Li5AsO5 (space group C2/m) by MACE-MPA-0 (machine-learned potential) (remark: without LO-TO splitting) => highest phonon wavenumber at q = 0 (without LO–TO splitting) 654 cm⁻¹
Ti2Co2Ag (space group P4/mbm) by PET-OMat-S (machine-learned potential) (remark: without LO-TO splitting) => highest phonon wavenumber at q = 0 (without LO–TO splitting) 271 cm⁻¹